Simulation summary

With r2SCAN, we obtain for Y₃Cu₂ (041) [Cmmm] a surface energy of 1.13 J/m².